Experimentally, TiNi (austenite, Pm-3m) has a band gap of 0 eV (metallic, no gap). We ran r²SCAN on nitinol (Pnma, No. 62) and found that its calculated band-gap energy is 0.0 eV.

We ran r²SCAN+U on InCrO3 (R3c) and found that its atomic volume is 11 Å3/atom.

When Fe₂Rh intermetallic (Pmma, No. 51) is calculated with r²SCAN, the calculated band-gap energy is 0.0 eV.

We ran r²SCAN on TiGe₃N₅ (P3m1, No. 156) and found that its atomic volume is 12 Å3/atom.